Simulation summary

Pt2PdTe3Se3 (P31m, No. 157)
functional: rVV10
formation energy per atom: -0.32 eV per atom

LaIr (P6_3/mmc, No. 194), (10-10) slab, 7.7 Å slab
functional: r²SCAN
work function Φ: 2.02 eV

CsCdCl2Br (P4/mmm), neutral Br vacancy, 40-atom cell
functional: HSE06
remark: doubtful: the k-mesh, or the interpolation on it, may be too coarse
calculated largest eigenvalue gap in the neighborhood of the Fermi level: 2.524 eV

MnCo2Al (Fm-3m), (110) surface, 6.0 Å film
functional: SevenNet-l3i5 (machine-learned potential)
surface energy σ: 2.07 J/m^2

Y2Ni4ZnGe3 (C222, No. 21), Al-for-Ni substitution (site 2 of 3), 1 out of 12
functional: r2SCAN+rVV10
density of states N(E) averaged over approximately E_F ± 0.4 eV: 0.541 states/eV per atom

CaTi2O4 (Cmcm, No. 63), Se-for-O substitution (next to 2 Ca and 3 Ti), 1 out of 24
functional: PBEsol
energy of substitution: 6.04 eV

MgO, Au-for-Mg substitution, 1 out of 16
functional: PBEsol+SOC
M_tot per cell: 0.987 Bohr magnetons
maximum site-projected spin moment: 0.491 Bohr magnetons
maximum absolute site-resolved orbital moment m_orb: 0.310 Bohr magnetons

In2Ga2PAs3 (Cmm2), Al substituting for In, 1 in 8
functional: r²SCAN
calculated largest eigenvalue gap in the neighborhood of the Fermi level: 0.684 eV
calculated E_gap (HOMO-LUMO): 0.684 eV

Fe3In4 (C2/m)
functional: HSE06
remark: doubtful: it includes the strain energy of another functional's geometry
formation energy per atom: 0.13 eV per atom

Sc3RuCo2Sn3 (P-62m)
functional: PBEsol
density of states N(E) averaged over approximately E_F ± 0.4 eV: 0.741 states/eV per atom
near-E_F spin polarization: -8.12 %
maximum site-projected spin moment: 0.326 Bohr magnetons

Nb2Mn2FeAl (Cmcm)
functional: MS1
remark: doubtful: it includes the strain energy of another functional's geometry
formation energy per atom: -0.21 eV per atom

chalcopyrite ZnSiAs2 (I-42d)
functional: LDA
remark: doubtful: it includes the strain energy of another functional's geometry
formation energy per atom: -0.17 eV per atom
experiment: formation enthalpy = -92.9 kJ/mol

CaCu3S3 (R-3, No. 148), Sc-for-Ca substitution, 1 out of 8
functional: PBEsol
density of states N(E) averaged over approximately E_F ± 0.4 eV: 0.607 states/eV per atom

HfZrMoN3 (P-6m2, No. 187), Ta-for-Zr substitution (site 1 of 2), 1 out of 8
functional: HSE06
remark: doubtful: it includes the strain energy of another functional's geometry
energy of substitution: 0.94 eV

Mo3ReS6Te2 (Pmm2), neutral Te-on-S antisite (site 3 of 3), 24-atom cell, from the pure elements
functional: r²SCAN
remark: doubtful: it includes the strain energy of another functional's geometry
defect formation enthalpy ΔH_f: 1.21 eV

PbCdSe2 (P6_3mc, No. 186), (10-10) slab, 3.7 Å slab
functional: rev-vdW-DF2
remark: doubtful: it includes the strain energy of another functional's geometry
surface energy σ: 0.35 J/m^2

CuNi2GeO6 (R3, No. 146)
functional: r²SCAN
cell volume per atom: 9.4 Å^3/atom

In4AlSb5 (I-4m2, No. 119)
functional: LAK
formation energy per atom: -0.30 eV per atom

Sr2SbSnP (P-1, No. 2), Cd-for-Sb substitution, 1 out of 6
functional: TM
remark: doubtful: the result may have an error that comes from the set-up or the analysis
maximum site-projected spin moment: 0.065 Bohr magnetons

YGeS (P4/nmm, No. 129), (101) slab, 17.2 Å slab
functional: r²SCAN
work function Φ: 4.35 eV

Ga4Al2As3Sb3 (P3m1, No. 156), neutral Al vacancy (next to 3 As and 1 Sb), 36-atom cell, chemical potentials of the pure elements
functional: r²SCAN
remark: doubtful
defect formation enthalpy ΔH_f: 3.60 eV

Y3Au2Ge4 (C2/m)
functional: TM
remark: doubtful: it includes the strain energy of another functional's geometry
formation energy per atom: -0.80 eV per atom

Zn2HfO4 (Imma, No. 74), Sb-for-Zn substitution (4-fold site), 1 out of 8
functional: DD-PBE0
calculated E_gap (HOMO-LUMO): 1.489 eV
M_tot per cell: 1 Bohr magnetons
maximum site-projected spin moment: 0.509 Bohr magnetons

Cu2AlFeS4 (I-4)
functional: HSE06
magnetic moment: 0.62 μB/atom

CdO (R3m), F substituting for O (site 1 of 3), 1 in 12
functional: r²SCAN
energy of substitution: -1.26 eV

Zr2NbRh (P4/mmm, No. 123), (110) slab, 4.7 Å slab
functional: HSE06
density of states N(E) averaged over approximately E_F ± 0.2 eV: 0.846 states/eV per atom

RuNiSi (P3m1, No. 156)
functional: PBEsol
formation energy per atom: -0.48 eV per atom

Cu2CdSiSSe3 (Cm, No. 8)
functional: PBEsol
incompressibility: 73 GPa

Ti2V2GaS8 (Imm2, No. 44)
functional: r²SCAN
lattice parameter along the a axis: 6.979 Å
cell parameter along the b axis: 7.025 Å
unit-cell parameter c: 9.968 Å
D_calc: 3.559 g cm⁻³
⟨d_NN⟩: 2.320 Å
shortest interatomic contact: 2.298 Å

SrMgLaIn (F-43m), (110) surface, 14.0 Å film
functional: r²SCAN
⟨d_NN⟩: 3.367 Å
slab thickness between the outermost nuclei: 11.97 Å
shortest interatomic contact: 3.268 Å

AgSn5 (Fmmm, No. 69)
functional: PBEsol
lattice parameter along the a axis: 9.604 Å
cell parameter along the b axis: 9.604 Å
unit-cell parameter c: 13.37 Å

MgZn2Te3 (Cmc21)
functional: HSE06
lattice parameter along the a axis: 4.405 Å
cell parameter along the b axis: 23.03 Å
unit-cell parameter c: 7.235 Å
D_calc: 4.867 g cm⁻³
⟨d_NN⟩: 2.682 Å
shortest interatomic contact: 2.661 Å